Ag substituting for Ni at the (110) twin boundary in MnP-type NiSi, substituting on the most open Ni site, one solute atom per 0.68 nm² | r2SCAN (remark: not checked against measurements) | segregation energy relative to a substitutional site in bulk NiSi (negative = favorable segregation): -0.40 eV